Simulation summary

Calculations on an atomically thin sheet of monoclinic Nb1 S5 Se1 W2 (Cm) (1-layer slab) with PET-OMAD-S (machine-learned potential) (remark: doubtful: it includes the strain energy of another functional's geometry) yield a heat of formation of -0.9 eV/atom. Calculations on a neutral Te-on-S antisite in a sheet of MoSTe (36-atom cell) with PBEsol (remark: doubtful) yield an ionization energy of 4.6 eV.